formula; symmetry; system; functional; result
Cu2SrO2; I41/amd, tetragonal; (1 0 0)-oriented surface, top layer a half layer of Cu, then SrCuO2; r2SCAN; "empty surface states below conduction bottom 0.81 eV; tensile surface stress averaged over directions 1.3 N/m"
YPt2B; P6222; (10-10) surface, ending in half a plane of YB over 2 Pt; r2SCAN; work function 4.07 eV